First-principles data

## Y$_{4}$Bi$_{3}$PS$_{4}$ in No. 121
HSE06 results
remark: doubtful
ΔE$_{mix}$ vs. P4/nmm YBiS and P4/nmm YPS: 11.95 meV/atom

## TiHfCN in No. 99
r2SCAN+SOC results
density of states N(E) averaged over approximately E$_{F}$ ± 0.4 eV: 0.278 states/eV per atom

## Rb$_{4}$Zn$_{2}$PbSn in No. 38, neutral vacant Rb site (site 1 of 2), 32-atom cell, from the pure elements
PBEsol results
formation energy: 1.0 eV

## CsNaPb2Br6 in R3, neutral Li interstitial, 30-atom cell
PBEsol+SOC results
remark: doubtful: the moment doesn't fit the electron count, so bands are partly filled on this k-mesh
net spin magnetization integrated over the cell: 0.720 Bohr magnetons
maximum spin magnetic moment on a single atom: 0.180 Bohr magnetons
largest single-atom μ$_{orb}$ (magnitude): 0.061 Bohr magnetons

## PtGaSi in No. 129
LDA results
remark: doubtful: it includes the strain energy of another functional's geometry
E$_{form}$: -0.6 eV per atom

## (110) Y$_{4}$RuCu$_{3}$ surface in No. 123, 12.0 Å film
BEEF-vdW results
remark: doubtful: it includes the strain energy of another functional's geometry
γ$_{surf}$: 1.2 J/m²

## V$_{2}$CGe in No. 160, neutral vacant C site, 28-atom cell
TM results
density of states N(E) averaged over approximately E$_{F}$ ± 0.4 eV: 0.622 states/eV per atom

## NaPd3Ge2 in Imma, Cd substituting for Pd (site 2 of 2), 1 in 18
HSE06 results
energy of substitution: 2.0 eV